Simulation summary

When SrB₂S₄ in P2₁/c (300 K) is calculated with r2SCAN, the size of cubic forces relative to harmonic forces in per cent for classical thermal motion is 15, the percentage contribution of four-phonon processes to the scattering of heat-carrying phonons is 7 and the coherences' conductivity κC as a percentage of total lattice thermal conductivity is 12.

When aluminium selenide in Cc (300 K) is calculated with r2SCAN, the size of cubic forces relative to harmonic forces in per cent for classical thermal motion is 17, the percentage contribution of four-phonon processes to the scattering of heat-carrying phonons is 12 and the coherences' conductivity κC as a percentage of total lattice thermal conductivity is 2.

When barium iodide in P-62m (300 K) is calculated with r²SCAN+rVV10, the size of cubic forces relative to harmonic forces in per cent for classical thermal motion is 21, the percentage contribution of four-phonon processes to the scattering of heat-carrying phonons is 18 and the coherences' conductivity κC as a percentage of total lattice thermal conductivity is 36.

When LaAsO₃ in P2₁/m (300 K) is calculated with r2SCAN, the size of cubic forces relative to harmonic forces in per cent for classical thermal motion is 16, the percentage contribution of four-phonon processes to the scattering of heat-carrying phonons is 16 and the coherences' conductivity κC as a percentage of total lattice thermal conductivity is 15.